First-principles data

B3LYP-D4/C-PCM predicts that the intermediate in the aqueous oxidation of the Si-H bond of Si(NH2)3-H (a cluster model of hydrogen-rich nitride or polysilazane) by HO2⁻ (3 further explicit waters, etchant at 1 mol/L, multistep oxidation; at this point: adduct) has a Si–H distance to the leaving group of 1.547 Å, a d(Si–O) of the new bond of 1.776 Å and a bond angle between the newly attached and departing groups of 80 degrees.